Computed values

BaAg₂SiSe₂Te₂ (space group C2), point defect Si_Te (q = 0), 32-atom cell, μi = μi(pure element)
functional: BEEF-vdW
remark: doubtful: it includes the strain energy of another functional's geometry
formation enthalpy: 2.04 eV

TiMo₅Ge₂ (space group P4̄m2), point defect V_Mo (q = 0) (next to 2 Ti), 32-atom cell, μi = μi(pure element)
functional: r²SCAN
formation enthalpy: 2.17 eV

Y3Co2Al9 (space group Immm), neutral Al vacancy (10-fold site), 28-atom cell, from the pure elements
functional: r²SCAN
formation enthalpy: 1.97 eV

NbZn2Ga (space group P4/mmm), neutral Nb-on-Ga antisite, 32-atom cell, from the pure elements
functional: r²SCAN+SOC
formation enthalpy: 1.75 eV

V₂Pd₂C (space group R3̄m), point defect Bᵢ (q = 0), 35-atom cell, μi = μi(pure element)
functional: r²SCAN
formation enthalpy: -0.30 eV

Ga2AlPSb2 (space group I-4m2), neutral Sb-on-Ga antisite, 30-atom cell, from the pure elements
functional: vdW-DF2
remark: doubtful: it includes the strain energy of another functional's geometry
formation enthalpy: 1.95 eV

ordered Ba₀.₅Sr₀.₅ZnSi₀.₅Sn₀.₅ (space group P3m1), point defect Znᵢ (q = 0), 24-atom cell, μi = μi(pure element)
functional: PBEsol
formation enthalpy: 0.60 eV

ZnSnGe₂O₇ (space group C2), point defect V_O (q = 0) (site 1 of 4), 33-atom cell, μi = μi(pure element)
functional: r²SCAN+D3(BJ)
formation enthalpy: 3.31 eV

Y₂PdGa₇ (space group P4̄m2), point defect Ga_Y (q = 0), 30-atom cell, μi = μi(pure element)
functional: HSE06
remark: doubtful: it includes the strain energy of another functional's geometry
formation enthalpy: 2.85 eV

TaMo₂RuGe₈ (space group Pm), point defect Bᵢ (q = 0), 24-atom cell, μi = μi(pure element)
functional: HSE06
remark: doubtful: it includes the strain energy of another functional's geometry
formation enthalpy: 2.10 eV

Ba₂AuCu (space group Amm2), point defect V_Au (q = 0), 24-atom cell, μi = μi(pure element)
functional: r²SCAN
formation enthalpy: 1.87 eV

L10 CoNi, point defect Oᵢ (q = 0), 32-atom cell, Co-rich growth conditions
functional: PBEsol
remark: doubtful
formation enthalpy: 0.08 eV

TiRhCu (space group I4mm), neutral O interstitial, 27-atom cell, from the pure elements
functional: MACE-MPA-0 (machine-learned potential)
formation enthalpy: -1.59 eV

Sc₄Ni₅Zn (space group P4/mmm), point defect Cᵢ (q = 0), 40-atom cell, μi = μi(pure element)
functional: r²SCAN+rVV10
remark: doubtful
formation enthalpy: -0.43 eV

Ag7Sn (space group Fm-3m), neutral Sn-on-Ag antisite (next to 10 Ag and 2 Sn), 32-atom cell, Sn-rich
functional: BEEF-vdW
remark: doubtful: it includes the strain energy of another functional's geometry
formation enthalpy: 0.66 eV

HfTi₂MoN₄ (space group P3̄m1), point defect V_N (q = 0) (next to 3 Mo and 3 Ti), 32-atom cell, μi = μi(pure element)
functional: PET-OMat-S (machine-learned potential)
formation enthalpy: 2.86 eV

MnAu5Cu (space group P4/mmm), neutral Cu vacancy, 28-atom cell, from the pure elements
functional: vdW-DF-cx
remark: doubtful: it includes the strain energy of another functional's geometry
formation enthalpy: 0.64 eV

ordered InP₀.₅As₀.₅ (space group Pca2₁), point defect V_In (q = 0) (next to 3 As and 1 P), 32-atom cell, μi = μi(pure element)
functional: HSE06
remark: doubtful: it includes the strain energy of another functional's geometry
formation enthalpy: 3.12 eV

Zr₂TaC₂ (space group C2/c), point defect V_Zr (q = 0) (site 2 of 2), 30-atom cell, μi = μi(pure element)
functional: SevenNet-0 (machine-learned potential)
formation enthalpy: 4.34 eV

Ti₄Cu₃Al (space group P4mm), point defect V_Ti (q = 0) (site 3 of 4), 32-atom cell, μi = μi(pure element)
functional: HSE06
remark: doubtful: it includes the strain energy of another functional's geometry
formation enthalpy: 3.06 eV

BaCu₂GaSe₄ (space group I4̄2m), point defect Ga_Se (q = 0), 32-atom cell, μi = μi(pure element)
functional: SevenNet-l3i5 (machine-learned potential)
formation enthalpy: 1.24 eV

NiCN₂ (space group Cmcm), point defect C_Ni (q = 0), 32-atom cell, μi = μi(pure element)
functional: HSE06
remark: doubtful: it includes the strain energy of another functional's geometry
formation enthalpy: 5.13 eV

BaMnAl₃ (space group Pm3̄m), point defect Ba_Al (q = 0), 40-atom cell, μi = μi(pure element)
functional: PET-OMat-S (machine-learned potential)
formation enthalpy: 2.82 eV

K₂SnZrSe₄ (space group P2/m), point defect Seᵢ (q = 0), 32-atom cell, μi = μi(pure element)
functional: HSE06
remark: doubtful: it includes the strain energy of another functional's geometry
formation enthalpy: 1.00 eV